Computed values

formula  symmetry  system  theory  remark  result
Bi₂BaLi₄ (101̄0) surface  #166  slab thickness = 5.6 Å  HSE12  doubtful: the cells may differ in a second way, such as a distortion that only some of them made, so their differences needn't come from the stated change  theoretical band gap Eg 1.1 eV
corundum-type Ti₂O₃  -  Nb_Ti defect, 1 out of 16  r²SCAN  -  energy of substitution 2.3 eV
Pd₂Sr₂Si₃Ge₃  #5  -  MS-PBEl  doubtful: it includes the strain energy of another functional's geometry  enthalpy of formation -0.5 eV atom⁻¹
CdCaK₂Sb₂  #115  Bi_Cd defect, 1 out of 4  SCAN0  doubtful  theoretical maximum gap around the Fermi energy 0.907 eV; theoretical gap between the highest occupied and lowest unoccupied levels 0.907 eV
SnLi₂GeS₄  #8  Bi_Sn defect, 1 out of 4  PBEsol  -  energy of substitution 1.1 eV
In8GaSn6  R-3  Mg substituting for In (13-fold site), 1 in 16  PET-OMAD-S (machine-learned potential)  -  energy of substitution -0.2 eV
InSeF  #12  sheet, 2-layer slab  rev-vdW-DF2  -  E_vac − E_CBM 4.9 eV
TiCo3Al2  Cmmm  neutral Ti vacancy, 36-atom cell  PBEsol  -  mean outward relaxation of the nearest neighbours around the defect 0.005 Å; maximum host-atom displacement 0.107 Å